First-principles data

At the r2SCAN meta-GGA level, monoclinic CaNi₃ZnAl [#10] shows a plasma frequency of 4.46 eV, a Fermi velocity vF (rms) of 4.61 ×10⁵ m/s, an electrical resistivity times electron MFP of 12.3 ×10⁻¹⁶ Ω m², a lowest plasma frequency ωp of 3.52 eV, an ωp,max of 5.47 eV and an electrical resistivity times electron mean free path (ρ·λ) for transport along the best axis of 8.80 ×10⁻¹⁶ Ω m².
At the r2SCAN+rVV10 level, tetragonal Sr₄AlBi₄ [#137] shows a plasma frequency of 1.72 eV, a Fermi velocity vF (rms) of 2.85 ×10⁵ m/s, an electrical resistivity times electron MFP of 52.1 ×10⁻¹⁶ Ω m², a lowest plasma frequency ωp of 1.66 eV, an ωp,max of 1.75 eV and an electrical resistivity times electron mean free path (ρ·λ) for transport along the best axis of 50.5 ×10⁻¹⁶ Ω m².
According to r2SCAN meta-GGA, tetragonal Sc₃Ni₂Cu [#123] has a plasma frequency of 5.68 eV, a Fermi velocity vF (rms) of 5.49 ×10⁵ m/s, an electrical resistivity times electron MFP of 8.56 ×10⁻¹⁶ Ω m², a lowest plasma frequency ωp of 4.83 eV, an ωp,max of 6.06 eV and an electrical resistivity times electron mean free path (ρ·λ) for transport along the best axis of 7.65 ×10⁻¹⁶ Ω m².
At the r2SCAN meta-GGA level, tetragonal FeRh₄Zn₂Sn [#123] shows a plasma frequency of 4.20 eV, a Fermi velocity vF (rms) of 7.10 ×10⁵ m/s, an electrical resistivity times electron MFP of 21.9 ×10⁻¹⁶ Ω m², a lowest plasma frequency ωp of 4.01 eV, an ωp,max of 4.29 eV and an electrical resistivity times electron mean free path (ρ·λ) for transport along the best axis of 20.5 ×10⁻¹⁶ Ω m².
At the r2SCAN meta-GGA level, LaScGa6 [P4/mmm] shows a plasma frequency of 5.87 eV, a Fermi velocity vF (rms) of 7.47 ×10⁵ m/s, an electrical resistivity times electron MFP of 11.6 ×10⁻¹⁶ Ω m², a lowest plasma frequency ωp of 5.80 eV, an ωp,max of 6.00 eV and an electrical resistivity times electron mean free path (ρ·λ) for transport along the best axis of 10.9 ×10⁻¹⁶ Ω m².
According to r2SCAN meta-GGA, cubic BaBiO₃ [#225] has a plasma frequency of 0.50 eV, a Fermi velocity vF (rms) of 2.56 ×10⁵ m/s and an electrical resistivity times electron MFP of 571 ×10⁻¹⁶ Ω m².
At the r2SCAN meta-GGA level, hexagonal HfMn₂ [#194] shows a plasma frequency of 1.99 eV, a Fermi velocity vF (rms) of 2.25 ×10⁵ m/s, an electrical resistivity times electron MFP of 29.7 ×10⁻¹⁶ Ω m², a lowest plasma frequency ωp of 1.76 eV, an ωp,max of 2.39 eV and an electrical resistivity times electron mean free path (ρ·λ) for transport along the best axis of 21.4 ×10⁻¹⁶ Ω m².
According to r2SCAN meta-GGA, monoclinic Ti₅TaC₄ [#12] has a plasma frequency of 2.15 eV, a Fermi velocity vF (rms) of 2.43 ×10⁵ m/s, an electrical resistivity times electron MFP of 29.1 ×10⁻¹⁶ Ω m², a lowest plasma frequency ωp of 1.84 eV, an ωp,max of 2.56 eV and an electrical resistivity times electron mean free path (ρ·λ) for transport along the best axis of 21.0 ×10⁻¹⁶ Ω m².
According to r2SCAN+rVV10, Ba2SrLaSe4 [P2/m] has a plasma frequency of 3.02 eV, a Fermi velocity vF (rms) of 6.39 ×10⁵ m/s, an electrical resistivity times electron MFP of 34.7 ×10⁻¹⁶ Ω m², a lowest plasma frequency ωp of 2.81 eV, an ωp,max of 3.12 eV and an electrical resistivity times electron mean free path (ρ·λ) for transport along the best axis of 32.3 ×10⁻¹⁶ Ω m².
At the r2SCAN meta-GGA level, TaCoIrCu [F-43m] shows a plasma frequency of 3.48 eV, a Fermi velocity vF (rms) of 4.00 ×10⁵ m/s and an electrical resistivity times electron MFP of 17.4 ×10⁻¹⁶ Ω m².
At the r2SCAN meta-GGA level, orthorhombic YRh₂In₅ [#71] shows a plasma frequency of 4.24 eV, a Fermi velocity vF (rms) of 6.39 ×10⁵ m/s, an electrical resistivity times electron MFP of 18.4 ×10⁻¹⁶ Ω m², a lowest plasma frequency ωp of 3.78 eV, an ωp,max of 4.84 eV and an electrical resistivity times electron mean free path (ρ·λ) for transport along the best axis of 13.4 ×10⁻¹⁶ Ω m².
At the r2SCAN meta-GGA level, orthorhombic Pr₄C₂Cl₅ [#71] shows a plasma frequency of 1.97 eV, a Fermi velocity vF (rms) of 4.31 ×10⁵ m/s, an electrical resistivity times electron MFP of 63.7 ×10⁻¹⁶ Ω m², a lowest plasma frequency ωp of 0.41 eV, an ωp,max of 3.26 eV and an electrical resistivity times electron mean free path (ρ·λ) for transport along the best axis of 24.1 ×10⁻¹⁶ Ω m².
According to r2SCAN meta-GGA, Sc2Cu3Au [P4mm] has a plasma frequency of 4.23 eV, a Fermi velocity vF (rms) of 5.64 ×10⁵ m/s, an electrical resistivity times electron MFP of 16.3 ×10⁻¹⁶ Ω m², a lowest plasma frequency ωp of 3.43 eV, an ωp,max of 4.58 eV and an electrical resistivity times electron mean free path (ρ·λ) for transport along the best axis of 14.3 ×10⁻¹⁶ Ω m².
According to r2SCAN meta-GGA, tetragonal Zr₄CuP [#124] has a plasma frequency of 3.00 eV, a Fermi velocity vF (rms) of 2.94 ×10⁵ m/s, an electrical resistivity times electron MFP of 18.0 ×10⁻¹⁶ Ω m², a lowest plasma frequency ωp of 2.56 eV, an ωp,max of 3.73 eV and an electrical resistivity times electron mean free path (ρ·λ) for transport along the best axis of 13.1 ×10⁻¹⁶ Ω m².
At the r2SCAN meta-GGA level, tetragonal La₃Cu₂In [#123] shows a plasma frequency of 4.00 eV, a Fermi velocity vF (rms) of 4.53 ×10⁵ m/s, an electrical resistivity times electron MFP of 15.6 ×10⁻¹⁶ Ω m², a lowest plasma frequency ωp of 3.97 eV, an ωp,max of 4.06 eV and an electrical resistivity times electron mean free path (ρ·λ) for transport along the best axis of 14.9 ×10⁻¹⁶ Ω m².
According to r2SCAN meta-GGA, orthorhombic Sn₂P [#63] has a plasma frequency of 6.29 eV, a Fermi velocity vF (rms) of 10.9 ×10⁵ m/s, an electrical resistivity times electron MFP of 14.3 ×10⁻¹⁶ Ω m², a lowest plasma frequency ωp of 5.29 eV, an ωp,max of 6.92 eV and an electrical resistivity times electron mean free path (ρ·λ) for transport along the best axis of 12.5 ×10⁻¹⁶ Ω m².
According to r2SCAN meta-GGA, Yb2CuGe6 [C2/m] has a plasma frequency of 2.56 eV, a Fermi velocity vF (rms) of 3.09 ×10⁵ m/s, an electrical resistivity times electron MFP of 25.6 ×10⁻¹⁶ Ω m², a lowest plasma frequency ωp of 1.99 eV, an ωp,max of 2.98 eV and an electrical resistivity times electron mean free path (ρ·λ) for transport along the best axis of 19.8 ×10⁻¹⁶ Ω m².
At the r2SCAN+rVV10 level, tetragonal Y₅Sb₄Te [#139] shows a plasma frequency of 3.04 eV, a Fermi velocity vF (rms) of 7.27 ×10⁵ m/s, an electrical resistivity times electron MFP of 39.2 ×10⁻¹⁶ Ω m², a lowest plasma frequency ωp of 2.51 eV, an ωp,max of 3.27 eV and an electrical resistivity times electron mean free path (ρ·λ) for transport along the best axis of 34.0 ×10⁻¹⁶ Ω m².
According to r2SCAN meta-GGA, orthorhombic TiCrGe [#62] has a plasma frequency of 2.82 eV, a Fermi velocity vF (rms) of 3.01 ×10⁵ m/s, an electrical resistivity times electron MFP of 20.1 ×10⁻¹⁶ Ω m², a lowest plasma frequency ωp of 1.07 eV, an ωp,max of 4.60 eV and an electrical resistivity times electron mean free path (ρ·λ) for transport along the best axis of 7.85 ×10⁻¹⁶ Ω m².
At the r2SCAN meta-GGA level, monoclinic YbYAgS₃ [#12] shows a plasma frequency of 0.82 eV, a Fermi velocity vF (rms) of 1.28 ×10⁵ m/s, an electrical resistivity times electron MFP of 216 ×10⁻¹⁶ Ω m², a lowest plasma frequency ωp of 0.53 eV, an ωp,max of 0.94 eV and an electrical resistivity times electron mean free path (ρ·λ) for transport along the best axis of 176 ×10⁻¹⁶ Ω m².
At the r2SCAN meta-GGA level, monoclinic V₂Ru₅Ir [#8] shows a plasma frequency of 4.65 eV, a Fermi velocity vF (rms) of 3.61 ×10⁵ m/s, an electrical resistivity times electron MFP of 8.93 ×10⁻¹⁶ Ω m², a lowest plasma frequency ωp of 4.39 eV, an ωp,max of 4.92 eV and an electrical resistivity times electron mean free path (ρ·λ) for transport along the best axis of 8.75 ×10⁻¹⁶ Ω m².
At the r2SCAN meta-GGA level, monoclinic Y₆C₂AsSe₃ [#12] shows a plasma frequency of 2.98 eV, a Fermi velocity vF (rms) of 6.45 ×10⁵ m/s, an electrical resistivity times electron MFP of 36.6 ×10⁻¹⁶ Ω m², a lowest plasma frequency ωp of 2.48 eV, an ωp,max of 3.37 eV and an electrical resistivity times electron mean free path (ρ·λ) for transport along the best axis of 29.3 ×10⁻¹⁶ Ω m².
At the r2SCAN meta-GGA level, tetragonal La₅NiAg₄ [#123] shows a plasma frequency of 4.33 eV, a Fermi velocity vF (rms) of 4.67 ×10⁵ m/s, an electrical resistivity times electron MFP of 13.1 ×10⁻¹⁶ Ω m², a lowest plasma frequency ωp of 3.82 eV, an ωp,max of 4.56 eV and an electrical resistivity times electron mean free path (ρ·λ) for transport along the best axis of 11.7 ×10⁻¹⁶ Ω m².
According to r2SCAN meta-GGA, monoclinic Ca₂Rh₃Si₅ [#15] has a plasma frequency of 1.98 eV, a Fermi velocity vF (rms) of 2.98 ×10⁵ m/s, an electrical resistivity times electron MFP of 42.6 ×10⁻¹⁶ Ω m², a lowest plasma frequency ωp of 1.74 eV, an ωp,max of 2.39 eV and an electrical resistivity times electron mean free path (ρ·λ) for transport along the best axis of 31.7 ×10⁻¹⁶ Ω m².